Simulation summary

Task: estimate the PBEsol on rescaled r²SCAN geometries result for one additional N atom incorporated in an amorphous TiSi matrix (in one cell, at the highest saddle of the easiest endless path, with nearby atoms Ti 1.93, Si 1.95, Si 2.01, Ti 2.02, Ti 2.04 Å away, without zero-point energy) (remark: not checked against measurements; for H in metallic glasses such barriers are mostly above the measured ones; a learned potential made the glass).
Answer: E_a,perm (per atom, vs. N2 gas) -0.08 eV